Nb5 Pd1 Ta1 Ti1 [Immm, orthorhombic] by r²SCAN-L (remark: doubtful: it includes the strain energy of another functional's geometry) -> mixing enthalpy with respect to I4/mmm Ta₂Nb₅Pd and I4/mmm Ti₂Nb₅Pd 0.803 meV/atom